Task: estimate the HSE06 with spin–orbit coupling result for p-type conduction in scheelite-type calcium selenate (remark: The holes are so heavy that they may hop rather than move in bands, which the calculation assumes).
Answer: S (300 K, doping 1e+18 cm⁻³) 812 μV/K, S (300 K, doping 1e+19 cm⁻³) 614 μV/K, S (300 K, doping 1e+20 cm⁻³) 416 μV/K and S (300 K, doping 1e+21 cm⁻³) 218 μV/K

Q: What does r2SCAN with spin–orbit coupling give for electrons in RbTlO2 (R-3m)?
A: The S (300 K, doping 1e+18 cm⁻³) is -344 μV/K, the S (300 K, doping 1e+19 cm⁻³) is -161 μV/K and the S (300 K, doping 1e+20 cm⁻³) is -46 μV/K.